MgO in P4_2/mnm, no. 136; DFT-PBEsol; G_Hill 37.16 GPa; E_VRH 100.5 GPa; energy relative to wurtzite 26.42 meV/atom; polycrystalline Poisson's ratio ν (Hill average) 0.353; vs observed: MgO (Fm-3m): Poisson's ratio 0.18 (298 K); MgO (NaCl type, Fm-3m): Young's modulus 310 GPa (polycrystal); MgO (periclase, Fm-3m): shear modulus 129.4 GPa
RuCoAl2 in P4/mmm, no. 123; RPBE; N(E) within ~0.2 eV of EF 0.547 states/eV per atom; average electron speed at the Fermi level 4.036 10⁵ m/s
TiMoS3Se in P3m1, -0.5% uniaxial strain along [11-20]; DFT (LDA); strain energy per atom 0.222 meV/atom; uniaxial stress σ (positive in tension) -0.700 GPa
Si2CGe in I-42d, no. 122; GFN1-xTB (tight binding); atomic volume 16.1 Å³ per atom